DFT results

Crystal	Space group	Case	Functional	Remark	ΔE (vs. Imm2 phase) [meV atom⁻¹]
2H-SiC	-	input structure: wurtzite (B4)	DFT-PBEsol	doubtful: it includes the strain energy of another functional's geometry	-358.6
wurtzite SiGe	P63mc	-	revPBE	doubtful: it includes the strain energy of another functional's geometry	21.01